Computed values

formula & symmetry & system & theory & remark & result \\
\hline
In3PtSn8 & Pm-3m & - & r²SCAN & - & minimum optical phonon frequency ω_min at the Γ point (imaginary modes negative) 41.53 cm^-1 \\
NbRu2Ta2W & Cmmm & at 10 GPa & HSE & without LO-TO splitting & highest phonon wavenumber at q = 0 (without LO–TO splitting) 261 cm^-1 \\
CaMg5P4 & P-3m1 & - & DD-r2SCANH & - & theoretical E_gap 2.3 eV \\
ClLaPbS2 & P21/m & - & GGA-PBEsol & doubtful & mh* (harmonic average over directions) 1.224 m₀ \\
Cu5Ge & Cmmm & - & r²SCAN & - & average volume per atom 12 Å^3/atom \\
O8TiZn6 & Fm-3m & - & GGA-PBEsol & - & minimum optical phonon frequency ω_min at the Γ point (imaginary modes negative) 60.38 cm^-1; relative permittivity εr (electronic contribution, averaged over directions) 5.314; directionally averaged long-wavelength refractive index 2.305; refractive index difference ne − no 0.000 \\
CdPbS2 & Pmn21 & at 1 GPa & GGA-PBEsol & - & average volume per atom 23 Å^3/atom \\
FrPtF6 & R-3m & +2% biaxial strain in the (0001) plane, other dimensions held & GGA-PBEsol & - & minimum optical phonon frequency ω_min at the Γ point (imaginary modes negative) 33.33 cm^-1 \\
Bi3Ga5InP3 & P3m1 & - & GGA-PBEsol & - & density of states within about 0.4 eV of the Fermi energy 0.242 states/eV per atom \\
K2ORb4Te2 & I4/mmm & - & r²SCAN & - & ΔHf -1.2 eV per atom \\
Cu4SnSiS6 & Cm & -3.6% biaxial strain in the (001) plane & GGA-PBEsol & - & average volume per atom 17 Å^3/atom \\
Cl6SnSr & Fm-3m & - & r²SCAN & - & average volume per atom 38 Å^3/atom \\
CdMg3Se4 & P-43m & - & HSE & doubtful: it includes the strain energy of another functional's geometry & ΔH_mix relative to MgSe (F-43m) and CdSe (F-43m) 0.601 meV atom⁻¹ \\
A15 vanadium-gallium & Pm-3n & biaxially strained by -1.5% in the (001) plane & r²SCAN & without LO-TO splitting & highest phonon wavenumber at q = 0 (without LO–TO splitting) 270 cm^-1 \\
GaIn3P3Sb & Pmm2 & - & MACE-MPA-0 (machine-learned potential) & without LO-TO splitting & highest phonon wavenumber at q = 0 (without LO–TO splitting) 309 cm^-1 \\
CdAlPSe & R3m & - & GGA-PBEsol & - & mh* (harmonic average over directions) 0.282 m₀; G_VRH 28.36 GPa; Hill Young's modulus EH 74.66 GPa; single-crystal elastic constant C11 107.6 GPa; single-crystal elastic constant C12 44.93 GPa \\
AlB3W8 & P422 & - & PET-OMat-S (machine-learned potential) & - & θD from elastic constants 406.3 K \\
PtGe & P213 & - & vdW-DF-cx & - & density of states within about 0.2 eV of the Fermi energy 0.313 states/eV per atom \\
Al2LuSi2 & P-3m1 & biaxially strained by +1.6% in the (0001) plane & GGA-PBEsol & - & minimum optical phonon frequency ω_min at the Γ point (imaginary modes negative) 151.5 cm^-1 \\
Ba2Sb & I4/mmm & - & rev-vdW-DF2 & doubtful & density of states within about 0.4 eV of the Fermi energy 0.519 states/eV per atom \\
Al3Co4Ge & P4/mmm & - & PBEsol+SOC & - & density of states within about 0.2 eV of the Fermi energy 0.523 states/eV per atom; largest local magnetic moment (spin contribution) 0.532 Bohr magnetons; magnitude of the largest atomic orbital magnetic moment 0.019 Bohr magnetons \\
scandium niobate (ScNbO4) & I41/a & - & GGA-PBEsol & - & total (electronic + ionic) dielectric constant 39 \\
MgNRh & P42/mmc & - & r²SCAN & - & theoretical E_gap 0.0 eV \\
Cd2S2TeZn & Imm2 & - & GGA-PBEsol & - & average volume per atom 26 Å^3/atom \\
ScInGa2N4 & R-3m & +1.2% biaxial strain in the (0001) plane & r²SCAN & - & theoretical E_gap 1.8 eV \\
Au6Nb2Pb3Ta & Cmmm & - & HSEsol & - & average volume per atom 20 Å^3/atom \\
ScAlN2 & I41/amd & - & mBEEF & - & average volume per atom 10 Å^3/atom \\
Pb5SeTe4 & C2/m & - & GGA-PBEsol & - & bulk modulus K 46 GPa \\
Ba2CuNi & R3m & - & HSE & doubtful: it includes the strain energy of another functional's geometry & ΔHf 0.0 eV per atom \\
GeLaMoN & P4/nmm & - & TM & - & density of states within about 0.2 eV of the Fermi energy 0.401 states/eV per atom \\
Al4As7Ga3 & I-4m2 & - & PET-MAD-S 1.6+D3(BJ) (machine-learned potential) & - & ΔHf -0.5 eV per atom \\
LiRuF6 & P312 & - & GW (G0W0 from HSE06) & - & theoretical E_gap 5.9 eV \\